Calculated properties

HSE06 hybrid DFT run on AlN, Pd_{Al} center, charge +1, spin 1, about C3v symmetry, nucleus: Al with 4 N at 1.87 to 1.89 Å, 3.18 Å from the atom with the most spin, mean of 6 alike finished: ²⁷Al quadrupolar coupling constant = -2.60 MHz, electric field gradient asymmetry parameter = 0.73, atomic spin population (Voronoi partitioning) = 0.009 electrons, d-orbital spin population in the atom's PAW sphere = 0.004 electrons
PBEsol on HSE06 geometries run on sapphire (Al2O3), (C_{Al}–Ca_{Al}) defect complex, charge -1, spin 1/2, about C1 symmetry, nucleus: Al with 6 O at 1.80 to 2.10 Å, 3.16 Å from the atom with the most spin finished: ²⁷Al quadrupolar coupling constant = 5.22 MHz, atomic spin population (Voronoi partitioning) = 0.009 electrons